Simulation summary

We ran r²SCAN on Li2RbPS4 (I-42m, No. 121) and found that its lowest zone-center optical phonon frequency (negative if imaginary) is 70.14 cm-1, its orientationally averaged electronic relative permittivity ε_r,∞ is 3.777, its mean long-wavelength refractive index is 1.943 and its signed birefringence (n_ε − n_ω) is 0.011.
We ran HSE on NbVW (P-3m1, No. 164) and found that its lowest zone-center optical phonon frequency (negative if imaginary) is 134.0 cm-1.
When PbZrO3 (P21/m, No. 11) is calculated with r²SCAN, the lowest zone-center optical phonon frequency (negative if imaginary) is 45.73 cm-1, the orientationally averaged electronic relative permittivity ε_r,∞ is 5.748 and the mean long-wavelength refractive index is 2.397. In experiments on PbZrO3 (Pbam), the electronic permittivity is 4.8 and the refractive index is 2.2 (at 589 nm, greatest principal value).
We ran PET-OMAD-S+D3(BJ) (machine-learned potential) on Y2Sc2AlN5 (R3m) (-2% uniaxial strain along [1-100]) and found that its lowest zone-center optical phonon frequency (negative if imaginary) is 105.9 cm-1.